{"formula": "VSnS2Se2", "sg": "P3m1", "case": "+1.6% biaxial strain in the (0001) plane, other dimensions held", "xc": "PBE+D3(BJ)", "density of states within about 0.2 eV of the Fermi level [states/eV per atom]": 0.460, "spin polarisation near the Fermi level [%]": 79.00, "largest spin moment on one atom [μB]": 1.216, "energy relative to the unstrained cell [meV/atom]": 4.724, "mean in-plane stress, positive in tension [GPa]": 2.203}
{"formula": "Cr5PtNi4", "sg": "P4/mmm", "xc": "GGA-PBEsol", "density of states within about 0.2 eV of the Fermi level [states/eV per atom]": 1.350, "spin polarisation near the Fermi level [%]": 16.14, "largest spin moment on one atom [μB]": 0.341}
{"formula": "CaSbO3", "sg": "Pm-3m", "case": "on the lattice of SrSbO3", "xc": "GGA-PBEsol", "density of states within about 0.2 eV of the Fermi level [states/eV per atom]": 0.141}
{"formula": "LaAu", "sg": "Cmcm", "xc": "GGA-PBE", "density of states within about 0.2 eV of the Fermi level [states/eV per atom]": 0.743, "mean Fermi velocity [10⁵ m/s]": 4.259}
{"formula": "W2Ta3", "sg": "Fmmm", "xc": "LDA", "density of states within about 0.2 eV of the Fermi level [states/eV per atom]": 0.841}
{"formula": "NiAgAl6", "sg": "P-6m2", "xc": "LAK", "density of states within about 0.2 eV of the Fermi level [states/eV per atom]": 0.477}
{"formula": "Sm2NiAlO6", "sg": "P4/mmm", "case": "at 4.5 GPa", "xc": "GGA-PBE", "density of states within about 0.2 eV of the Fermi level [states/eV per atom]": 1.326, "spin polarisation near the Fermi level [%]": 93.23, "largest spin moment on one atom [μB]": 5.096}
{"formula": "CoAu2Cu", "sg": "C2/m", "xc": "GGA-PBEsol", "density of states within about 0.2 eV of the Fermi level [states/eV per atom]": 1.013, "mean Fermi velocity [10⁵ m/s]": 2.699, "spin polarisation near the Fermi level [%]": -71.51, "largest spin moment on one atom [μB]": 1.702}
{"formula": "RuCo2Si6", "sg": "P-3m1", "xc": "LDA", "density of states within about 0.2 eV of the Fermi level [states/eV per atom]": 0.375}
{"formula": "MoReSe4", "sg": "P-6m2", "case": "at 3 GPa", "xc": "optB88-vdW", "density of states within about 0.2 eV of the Fermi level [states/eV per atom]": 0.493}
{"formula": "TiVO4", "sg": "Cmmm", "xc": "PBE+U", "density of states within about 0.2 eV of the Fermi level [states/eV per atom]": 0.387, "spin polarisation near the Fermi level [%]": 100, "largest spin moment on one atom [μB]": 1.068}
{"formula": "GeZnTe2", "sg": "I4/mcm", "xc": "LDA (VWN)", "density of states within about 0.2 eV of the Fermi level [states/eV per atom]": 0.400}
{"formula": "TiTaGe2Si2", "sg": "F222", "case": "+3% shear strain between [010] and [001]", "xc": "PBE+SOC", "density of states within about 0.2 eV of the Fermi level [states/eV per atom]": 0.289}
{"formula": "Pt4GeSi", "sg": "P-6m2", "case": "at 6 GPa", "xc": "GGA-PBEsol", "density of states within about 0.2 eV of the Fermi level [states/eV per atom]": 0.462}
{"formula": "CuAl7", "sg": "C2/m", "case": "-1.2% biaxial strain in the (001) plane", "xc": "LDA", "density of states within about 0.2 eV of the Fermi level [states/eV per atom]": 0.366}
{"formula": "1T-VTe2", "sg": "P-3m1", "case": "+3% uniaxial strain along [0001], other dimensions held", "xc": "PBE+rVV10L", "density of states within about 0.2 eV of the Fermi level [states/eV per atom]": 0.676, "mean Fermi velocity [10⁵ m/s]": 3.190, "spin polarisation near the Fermi level [%]": 4.17, "largest spin moment on one atom [μB]": 0.785}
{"formula": "Hf3CN2", "sg": "I4/mmm", "xc": "GGA-PBEsol", "density of states within about 0.2 eV of the Fermi level [states/eV per atom]": 0.237, "Drude plasma energy (mean over directions) [eV]": 6.852, "Drude plasma energy (in the basal plane) [eV]": 7.512, "Drude plasma energy (along c) [eV]": 5.291, "resistivity times mean free path, ρλ (mean over directions) [10⁻¹⁶ Ω m²]": 10.16, "resistivity times mean free path, ρλ (in the basal plane) [10⁻¹⁶ Ω m²]": 8.594}
{"formula": "CrB-type SrSi", "xc": "PW91", "density of states within about 0.2 eV of the Fermi level [states/eV per atom]": 0.377, "mean Fermi velocity [10⁵ m/s]": 3.861}
{"formula": "La2Mn2O3Se2", "sg": "I4/mmm", "case": "no spin", "xc": "GGA-PBE", "density of states within about 0.2 eV of the Fermi level [states/eV per atom]": 0.925}
{"formula": "VPtNi", "sg": "C2/c", "xc": "GGA-PBE", "density of states within about 0.2 eV of the Fermi level [states/eV per atom]": 0.770}
{"formula": "WTiSSe3", "sg": "P3m1", "case": "-3% biaxial strain in the (0001) plane", "xc": "r2SCAN+rVV10", "density of states within about 0.2 eV of the Fermi level [states/eV per atom]": 0.186}
{"formula": "HfSi", "sg": "Cmmm", "case": "on the lattice of TiSi", "xc": "r²SCAN", "density of states within about 0.2 eV of the Fermi level [states/eV per atom]": 0.310}
{"formula": "Hf2Zr3C5", "sg": "R-3m", "case": "on the lattice of Hf2Ta3C5", "xc": "r2SCAN+rVV10", "density of states within about 0.2 eV of the Fermi level [states/eV per atom]": 0.125}
{"formula": "Hf2MoN3", "sg": "P-3m1", "xc": "GGA-PBE", "density of states within about 0.2 eV of the Fermi level [states/eV per atom]": 0.483}
{"formula": "YNiAl", "sg": "P-62m", "xc": "GGA-PBEsol", "density of states within about 0.2 eV of the Fermi level [states/eV per atom]": 0.752}
{"formula": "HfTa4C2N3", "sg": "R3m", "case": "at 8 GPa", "xc": "r2SCAN+rVV10", "remark": "doubtful", "density of states within about 0.2 eV of the Fermi level [states/eV per atom]": 0.270}
{"formula": "Pt2Ag2AlAs", "sg": "P4mm", "case": "+0.5% biaxial strain in the (100) plane", "xc": "revPBE", "density of states within about 0.2 eV of the Fermi level [states/eV per atom]": 0.542}
{"formula": "Zr2AlC MAX phase", "case": "at 3 GPa", "xc": "GGA-PBEsol", "density of states within about 0.2 eV of the Fermi level [states/eV per atom]": 0.348}
{"formula": "Sn2GeSi", "sg": "Pmm2", "case": "+0.5% uniaxial strain along [001]", "xc": "GGA-PBE", "remark": "doubtful", "density of states within about 0.2 eV of the Fermi level [states/eV per atom]": 0.080}
{"formula": "Na2AgSn", "sg": "P63/mmc", "case": "on the lattice of Na2MgSn", "xc": "RPBE+D3", "density of states within about 0.2 eV of the Fermi level [states/eV per atom]": 0.665}
{"formula": "La2Bi", "sg": "I4/mmm", "case": "+2.25% biaxial strain in the (001) plane", "xc": "GGA-PBE", "density of states within about 0.2 eV of the Fermi level [states/eV per atom]": 1.384}
{"formula": "Sc2Sn2S5", "case": "ultrathin sheet, on the lattice of Sc2Ge2S5", "xc": "WC", "density of states within about 0.2 eV of the Fermi level [states/eV per atom]": 0.128}